Simulation summary

Task: estimate the r2SCAN result for Ca₆Te₂S₃Se in C2, no. 5.
Answer: hole mass (harmonic mean over directions) 0.473 m_e